Simulation summary

otherwise H-saturated Si(001)(2×1) containing rebonded SB steps, reaction Si(SiH3)4(g) → Si(SiH3)3* + SiH3* (dissociative adsorption) at two neighbouring rebonded atoms at a step's foot (bare Si and bare Si), 4.73 nm² cell; transition-state theory on HSE06-D3(BJ)//r2SCAN+rVV10 (remark: r2SCAN+rVV10 missed its lab check on barriers; a barrierless path may exist); log10 of the surface reaction rate constant in s⁻¹, starting from the adsorbed state, at 400 °C: 9.4; log10 of the surface reaction rate constant in s⁻¹, starting from the adsorbed state, at 600 °C: 10.1; log10 of the surface reaction rate constant in s⁻¹, starting from the adsorbed state, at 800 °C: 10.6; log10 of the surface reaction rate constant in s⁻¹, starting from the adsorbed state, at 1000 °C: 10.9